First-principles data

Cd$_3$Mg$_4$SSe$_6$ (space group Cm) was studied in DFT-PBEsol, where its electron effective mass equals 0.15 m_e.
Al5As4Sb (space group I-4) (+1.5% uniaxial strain along [001]) was studied in vdW-DF2, where its electron effective mass equals 0.07 m_e.
InPbI$_3$ (space group Cmcm) was studied in DFT-r2SCAN, where its electron effective mass equals 0.37 m_e.
Within GLLB-SC, Na2SnBrI3 (space group I4mm) (at 1.5 GPa) is found to have an electron effective mass of 0.13 m_e.
Pb$_3$Hg$_2$S$_3$Te$_2$ (space group I$\bar{4}$m2) (using the Cd$_3$Hg$_2$S$_3$Te$_2$ cell parameters) was studied in DFT-r2SCAN, where its electron effective mass equals 0.40 m_e.
Within HLE16, C16H11N3 (space group P-1) (remark: doubtful) is found to have an electron effective mass of 8.40 m_e.
BaLa2MgS5 (space group I4/mcm) (+2% uniaxial strain along [110]) was studied in DFT-PBEsol, where its electron effective mass equals 0.47 m_e.
Within r2SCAN+D3(BJ), Al$_3$Cu$_3$SeS$_5$ (space group P31m) is found to have an electron effective mass of 0.32 m_e.